Computed values

When the (110) surface of VPtSi in F-43m (4.1 Å film) is calculated with LDA, the largest spin moment on one atom is 1.058 μB.
We ran LDA on a two-dimensional crystal of alpha-tin monoxide (4 ML) and found that its electron affinity is 3.91 eV. Experiment gives SnO (P4/nmm) an electron affinity of 3.8 eV (printed film about 4 nm thick, UPS).
We ran RPBE on the (110) facet of Heusler VCo₂Sn (4.3 Å thick film) (remark: doubtful) and found that its work function is 4.38 eV.
We ran r²SCAN on Br substituting for S in TiMoS₂Se₂ in P6̄m2, #187 (site fraction 1/8) and found that its density of states within about 0.4 eV of the Fermi level is 0.384 states/eV per atom.
When P substituting for C (site 1 of 3) in 6H-SiC in P63mc (1 in 24) is calculated with PBE (remark: doubtful: it includes the strain energy of another functional's geometry), the substitution energy is 2.71 eV.
When a neutral C vacancy defect (site 1 of 3) in LiB₂C₄ in Amm2, #38 (28-atom simulation cell, with respect to the elemental phases) is calculated with PET-MAD-S 1.6 (machine-learned potential), the formation energy is 2.64 eV.
When a neutral Hf vacancy (site 2 of 2) in Hf3ZrO8 in Pmm2 (24-atom cell, from the pure elements) is calculated with PBEsol (remark: doubtful), the formation energy is 16.60 eV.
We ran PBE on Sr₂TiNbO₆ in I4/m, #87 and found that its volume is 12.9 Å³/atom.